a freestanding Hf0.5Zr0.5O2 membrane with (111) faces and 5 cation layers, derived from the polar oIII polymorph (Pca2_1) (P along c, Hf and Zr ordered on alternate planes, F substituted for 2 O per 45 Å² on each face, 2 F per O removed) was studied in r2SCAN+rVV10 (remark: not checked against measurements; includes the effect of the field from its faces' net charge), where its excess stress per face along the cell's 7.14 Å edge (positive if tensile) equals 1.10 N/m, its excess stress per face perpendicular to the cell's 7.14 Å edge (positive if tensile) equals 1.68 N/m and its magnitude of the shear excess stress per face along the cell's 7.14 Å edge equals 0.72 N/m.